DFT results

At the r²SCAN level, the F–Al complex (F_O–Al_Hf) in hafnium dioxide in Pca21 shows a lowest calculated energy vs. the NN pair (charge 0, separation 4.8 Å) of 0.49 eV and a lowest calculated energy vs. the NN pair (charge 0, separation 4.94 Å) of 0.42 eV.
According to r²SCAN, Sc on Ga's site next to Sn on Ga's site in wurtzite GaN in P63mc has a lowest calculated energy vs. the NN pair (charge +1, separation 4.5 Å) of -0.01 eV.